First-principles data

With PBE0-D3(BJ) on r²SCAN+rVV10 geometries, we obtain for one NO molecule in SiO<sub>2</sub> glass with six Si atoms per OH group (represented by Si<sub>36</sub>O<sub>75</sub>H<sub>6</sub>) (most stable location in one simulation box, center-to-nearest-atom distance in undisturbed glass: 3.09 Å, shortest contact: N···H 2.79 Å) (remark: not checked against measurements; the glass is a bond-switching model; the search can miss sites where the gas takes an electron or reacts) a solution energy (from the free gas, negative if bound) of -0.26 eV.
With HSE06 on r²SCAN+rVV10 geometries, we obtain for t-HfO<sub>2</sub>:Y (P42/nmc) with 12.5% Y on the cation sublattice and 3.12% charge-compensating V_O on the O sublattice (epitaxial constraint: polar phase (111), biaxial strain -2%, orientation of lowest energy for this phase, 1 SQS, Hf<sub>28</sub>Y<sub>4</sub>O<sub>62</sub>) (remark: the same calculation in r2SCAN+rVV10 missed its lab check; the tetragonal cell is distorted, and is tetragonal only on average) an energy relative to the polar Pca21 film of -21.9 meV per formula unit.
Calculations on the reaction 5 ScCp3(g) + 3 SiCl4(g) + 27/2 H2(g) → Sc5Si3(s) + 15 CpH(g) + 12 HCl(g) with ωB97M-V with measured sublimation enthalpies and rev-vdW-DF2's formation energy of the solid (remark: this method missed its lab check) yield a reaction enthalpy at 298 K of 19.42 eV.
With DFT (r2SCAN), we obtain for Y at the coincidence interface of Cu(111) with Al-terminated α-Al2O3(0001) (substituting on the most compressed Cu site, one solute atom per 0.72 nm², matched at 13:4 surface cells, rotated by 13.9°, Al2O3 strained by -4.2% and -4.2%) (remark: not checked against measurements; an idealized interface, with no sites tried inside the Al2O3; the cell's two interfaces act on each other across the thin layer; a lower, rearranged form isn't counted) a segregation energy from a substitutional site in bulk Cu (negative if bound) of -2.83 eV.
Calculations on the step H<sub>2</sub>O* + Cl* → HCl* + OH* on Rh(211) with a preadsorbed Cl coverage of 5.6 nm⁻² (surface cell area 1.07 nm²) with r²SCAN+rVV10//rev-vdW-DF2 (remark: the same calculation in rev-vdW-DF2 missed its lab check on clean surfaces' barriers; the slab's lower magnetic state isn't used) yield an activation barrier from the separately adsorbed reactants of 1.60 eV, a reverse activation barrier from the separately adsorbed products of 0.50 eV and an energy of the transition state less that on the clean surface, both relative to the gas of 1.11 eV.
Calculations on Al on Ga's site next to interstitial Be in wurtzite GaN [P63mc] (charge +2, atom: Al with 4 N at 1.83 to 1.95 Å and 1 Be at 2.24 Å, part of the defect) with r²SCAN ΔSCF (remark: such values missed their lab check, which had only other elements) yield a core-level Al 2p binding-energy shift (relative to Al on Ga's site at charge 0) of 1.16 eV, an initial-state part of the Al 2p shift (relative to Al on Ga's site at charge 0) of 1.18 eV and a final-state (screening) part of the Al 2p shift (relative to Al on Ga's site at charge 0) of -0.02 eV.
Calculations on one Zr atom filling a single Pt vacancy 4.0 Å beneath the Si-terminated (011) facet of PtSi (indices refer to a cell with b < a < c) with BEEF-vdW on rescaled rev-vdW-DF2 geometries (remark: the same calculation in rev-vdW-DF2 missed its lab check on pure metals) yield a substitution energy (Zr taken from solid Zr, Pt returned to solid Pt) of 0.55 eV.
Calculations on Zn diffusing by the vacancy mechanism in Ru<sub>2</sub>Al<sub>3</sub> [I4/mmm] (substitutional on the Ru site, paired with V_Ru) with RPBE on r²SCAN geometries (remark: not checked against measurements; an upper bound; activation energies built on it missed their lab check) yield a migration barrier (within the (001) plane) of 3.07 eV, a upper bound on the migration barrier (in all three dimensions) of 6.00 eV and a top of the highest hop in which the guest moves (above the lowest guest-vacancy pair) of 2.01 eV.
Calculations on a nearest-neighbor C<sub>Al</sub>–V<sub>O</sub> pair in α-Al<sub>2</sub>O<sub>3</sub> (total magnetization (μB): 1 for q = +2, 0 for q = +1) with DFT (r2SCAN) (remark: one charge is never the lowest (negative U); a lower electronic state was found; one vibration describes it poorly; such barriers missed their lab check, and real ones can be far lower) yield a classical capture barrier from the configuration-coordinate curves (electron capture at charge +2) of 2.10 eV, a Marcus capture barrier (electron capture at charge +2) of 0.71 eV, a classical capture barrier from the configuration-coordinate curves (hole capture at charge +1) of 0.02 eV and a Marcus capture barrier (hole capture at charge +1) of 0.07 eV.
Calculations on a C atom (bonded to 2 H and 2 C; one of 2 alike) of intact adsorbed BuPO3H2 on ZrO<sub>2</sub>(-111) (monoclinic, hydroxylated, bridging OH at 4.5 nm⁻²) (coverage = 0.75/nm2) with r²SCAN+rVV10 (remark: at best metastable, as a reacted form is lower) yield a shortest bond length C-H of 1.09 Å, a longest bond length C-H of 1.10 Å, a shortest bond length C-C of 1.52 Å, a longest bond length C-C of 1.53 Å and a height above the adsorbate-free surface's top heavy atom of 4.5 Å.
Calculations on Ge at the coincidence interface of Ru(0001) with N-terminated TiN(111) (substituting for Ru 0.8 Å from the interface plane, one solute atom per 1.01 nm², matched at 16:13 surface cells, rotated by 13.9°, TiN strained by 0.3% and 0.3%) with DFT (r2SCAN) (remark: not checked against measurements; an idealized interface, with no sites tried inside the TiN) yield a segregation energy from a substitutional site in bulk Ru (negative if bound) of -0.07 eV.
With HSE06 on r²SCAN geometries, we obtain for an O atom (neighbours Ga at 1.82 Å (which has 3 O), Zn at 1.96 Å (4 O), In at 2.02 Å (4 O); 2.8 Å from the defect) at an O vacancy with one H 2.2 Å away (charge 0; as H on metal; the missing O was bonded to 2 Ga and 1 Zn; the metals nearest to the vacant site are Ga at 1.9 Å, Zn at 2.5 Å, Ga at 2.7 Å, Zn at 3.1 Å and Zn at 3.2 Å) in amorphous In-Ga-Zn oxide (In:Ga:Zn = 1:1:2) (remark: a learned potential made the glass; this form is never the stable one in HSE06) a net s spin on the atom (in its PAW sphere) of 0.005 electrons and a net p spin on the atom (in its PAW sphere) of 0.047 electrons.
With DFT (LDA), we obtain for ZrO<sub>2</sub> (polar orthorhombic, No. 29) doped with Al on 3.12% of cation sites and H on 1.56% of anion sites (no applied stress, random alloy modelled by one Zr<sub>31</sub>AlO<sub>63</sub>H SQS, single-domain, axis convention: 1 the longest axis, 3 parallel to P on the fluorite-referenced branch) (remark: not checked against measurements) a piezoelectric constant d33 of -4.1 pm/V, a piezoelectric constant d31 of -0.8 pm/V, a piezoelectric constant d32 of -2.9 pm/V, a piezoelectric constant d15 of -2.1 pm/V, a piezoelectric constant d24 of 9.3 pm/V and a piezoelectric constant d33,f of a clamped film (along c) of -5.37 pm/V.
With PBE0-D3(BJ)//ωB97X-D3(BJ), we obtain for the gas-phase reaction Ru(EtCp)(dmpd) + Si(NH2)4 → Ru(EtCp)(NH2) + Si(NH2)3(CH(C(CH2)(CH3))2) (second reactant: a molecular model of an amino group; surface modeled: silicon nitride; dmpd: 2,4-dimethylpentadienyl) (remark: not checked against measurements) a reaction enthalpy at 298 K of 294.1 kJ/mol.
With r²SCAN on HSE06 geometries, we obtain for a nearest-neighbor B<sub>Si</sub>–C<sub>Si</sub> pair in 4H-SiC [P6<sub>3</sub>mc] (4H polytype, charge 0, spin 1/2, on the quasi-cubic site of Si and the quasi-cubic site of Si, about C1 symmetry, nucleus: Si with 4 C at 1.86 to 1.92 Å, 1.92 Å from the atom with the most spin) a net spin on the atom (in its Voronoi cell) of 0.008 electrons.
Calculations on interstitial Ga near the interface of amorphous SiO2 on amorphous InGaZnO4 (model 2) (2.3 Å into the amorphous SiO2 from interface 2, bonded to 4 O at charge +3, bonded to 1 O at charge +1) with hybrid DFT (HSE06) (remark: one site in one model; shallow levels aren't counted; its depth differs with its charge) yield a stable charge with the Fermi level at the VBM of amorphous InGaZnO4 of 3 e and a stable charge with the Fermi level at the CBM of amorphous InGaZnO4 of 1 e.
Calculations on an O atom (bonded to 4 Ga; 3.10 Å from the defect) at interstitial H (charge -1; as H on metal; nearest metals Ga at 1.6 Å, Ga at 1.7 Å, Ga at 2.8 Å, Ga at 3.0 Å and Ga at 3.1 Å) in amorphous gallium zinc oxide with an atomic Ga:Zn ratio of 5:1 with DFT (r2SCAN) (remark: not checked against measurements; a learned potential made the glass; usually not the lowest form at this charge; without the cell's charged background, about 0.2 eV higher per unit of positive charge; with the core hole its sign may differ) yield an initial-state O 1s binding-energy shift (relative to its element's mean in the defect-free film) of -0.36 eV and an initial-state O 1s binding-energy shift (relative to the same atom without the defect) of -0.12 eV.
With DFT-PBEsol, we obtain for interfacial diffusion of Zn along the Ti-terminated Rh(111)–TiN(111) coincidence boundary (commensurate 16:13 interface supercell, rotated 13.9°, TiN strained -0.4%/-0.4%) (remark: the same calculation in r2SCAN missed its lab check; an idealized interface) an energy of the substitutional Zn above the most stable state of Zn there of 0.00 eV.
Calculations on one NH3 molecule in boron-doped amorphous silica (4 B per 15 Si, Si<sub>30</sub>B<sub>8</sub>O<sub>72</sub> supercell) (at one cell's bottleneck, in a ring of 8 Si, 2 B and 10 O atoms, centred 2.02 Å from the nearest atom of the undisturbed glass, closest contact H to O 2.28 Å) with transition-state theory on r²SCAN+rVV10 (remark: not checked against measurements; the glass is a bond-switching model; may hold only below about 10^-2 Pa; uncertain by an order of magnitude or more; a real film may be far more permeable) yield a log10 of the permeability in mol/(m s Pa) (that cell's, dilute gas, 25 °C) of -14.9.
With transition-state theory on ωB97M-V//r²SCAN+rVV10, we obtain for the reaction N-H* + HfBr4 → N-HfBr3* + HBr (first ligand exchange) on NH<sub>2</sub>/NH-terminated β-Si<sub>3</sub>N<sub>4</sub>(0001) (6.0 NH<sub>2</sub> nm⁻², 6.0 NH nm⁻²) (1.50 nm² surface cell) (remark: r2SCAN+rVV10 missed its lab check on barriers; a lower path may exist; the products lie above the transition state) a log10 of the rate constant of crossing the barrier in s⁻¹ (from the adsorbed state, 100 °C) of 1.2, a log10 of the rate constant of crossing the barrier in s⁻¹ (from the adsorbed state, 200 °C) of 3.5, a log10 of the rate constant of crossing the barrier in s⁻¹ (from the adsorbed state, 300 °C) of 5.0 and a log10 of the rate constant of crossing the barrier in s⁻¹ (from the adsorbed state, 400 °C) of 6.0.
With hybrid DFT (HSE06), we obtain for a nearest-neighbor Si<sub>Hf</sub>–Si<sub>Hf</sub> pair in HfO<sub>2</sub> [Pca2<sub>1</sub>] (charge -1, spin 1/2, about C1 symmetry, nucleus: Si with 3 O at 1.65 to 1.69 Å, part of the defect and with the most spin) (remark: this charge is never the stable one; the electron may be partly the host's own; the isotropic part lacks core polarization) an isotropic ²⁹Si hyperfine coupling a of -1513 MHz and an axial ²⁹Si hyperfine coupling b (A∥ = a + 2b) of -60.3 MHz.
Calculations on the reaction in water of the OH⁻ anion with the silicon nitride model compound Si(NH<sub>2</sub>)<sub>3</sub>-NH<sub>2</sub> to break the Si–N bond (6 additional explicit water molecules, 1 M etchant, associative mechanism) with B3LYP-D4/C-PCM (remark: this method missed its lab check; ωB97M-V's Si-N barriers are far below those from measured etch rates) yield a Gibbs energy rise at 25 °C (between the two points that set ωB97M-V's barrier) of 55.0 kJ/mol.
Calculations on a nearest-neighbor In<sub>Ga</sub>–Mg<sub>Ga</sub> pair in monoclinic Ga<sub>2</sub>O<sub>3</sub> (charge 0, spin 1/2, on the Ga site with 6 O at a mean 2.00 Å and the Ga site with 6 O at a mean 2.00 Å, about C1 symmetry, nucleus: O with 2 Ga at 1.91 to 2.09 Å and 1 Mg at 2.13 Å, with the most spin) with r²SCAN on HSE06 geometries yield a quadrupole coupling eQVzz/h of ¹⁷O of -10.9 MHz and a net spin on the atom (in its Voronoi cell) of 0.722 electrons.
Calculations on gold interstitial in amorphous Al<sub>2</sub>O<sub>3</sub> (total charge +3, E<sub>F</sub> halfway between the band edges, sample mean over cells with the metal at each cell's lowest-energy site) with HSE06 on r²SCAN geometries (remark: not checked against measurements; a learned potential made the glass) yield a solution energy (against a free Au atom) of 3.13 eV.